Simulation summary

| crystal | space group | system | method | remark | result | measured |
|---|---|---|---|---|---|---|
| Li6AsSb | P-6m2 | - | PET-OMat-S (machine-learned potential) | - | mean atomic volume 18 Å³/atom | - |
| HgO (mercury oxide) | P63mc | - | HSE03 | - | calculated electronic band gap 0.0 eV | HgO (Pnma): band gap 2.19 eV (photoconductivity) |
| CdHg3Zn2Se6 | P1 | - | DFT (PBEsol) | - | energy relative to the composition-weighted average of Cd2ZnSe3 and Hg2ZnSe3 in their Imm2 forms 1.029 meV per atom; polycrystalline Poisson's ratio ν (Hill average) 0.353; longitudinal sound speed in the polycrystalline material 3.388 km/s; transverse elastic wave velocity in the polycrystal 1.615 km/s; Debye temperature (elastic) 181.7 K | - |
| Zn2Co2N | P4/mmm | - | PBEsol+DMFT | - | maximum long-time d-shell magnetic moment in the paramagnetic phase 0.394 μ_B; largest instantaneous d-shell magnetic moment 1.441 μ_B; ratio of the quasiparticle effective mass to the band mass 1.799 | - |
| In4GaSb5 (indium gallium antimonide) | Imm2 | (001)-plane biaxial strain: +2.4% | DFT (PBEsol) | - | lowest optical phonon frequency at Γ (imaginary shown as negative) 36.75 cm-1 | - |
| PbZn2SrTeSe3 | Pm | - | DFT (PBEsol) | - | lowest optical phonon frequency at Γ (imaginary shown as negative) 36.63 cm-1; average high-frequency dielectric constant 8.737; directionally averaged long-wavelength refractive index 2.956 | - |
| Y-Al-Ag compound Y2AlAg | Fm-3m | - | DFT (PBEsol) | - | near-Fermi-level density of states (DOS, window half-width ≈ 0.2 eV) 0.874 states/eV per atom; average v_F 2.579 10⁵ m/s; orientationally averaged unscreened plasma frequency 2.871 eV; directionally averaged resistivity–mean free path product 18.28 10⁻¹⁶ Ω m² | - |
| AlMoSiN | P63mc | - | HSE06 hybrid DFT | - | calculated electronic band gap 0.0 eV | - |
| Mg-Ga compound MgGa | Cmmm | - | HSE06 hybrid DFT | doubtful: the k-mesh, or the interpolation on it, may be too coarse | near-Fermi-level density of states (DOS, window half-width ≈ 0.4 eV) 0.256 states/eV per atom | - |
| Fr2PdPtO4 (francium palladium platinum oxide) | Amm2 | - | HSE06 hybrid DFT | - | mean atomic volume 26 Å³/atom | - |
| CdPbS2 (cadmium lead sulfide) | R3m | using the CdHgS2 cell parameters | DFT (PBEsol) | - | calculated E_g^dir 1.184 eV | - |
| La2PtTe (lanthanum platinum telluride) | R-3m | - | DFT (PBEsol) | without LO-TO splitting | highest optical phonon frequency at Γ 142 cm-1 | - |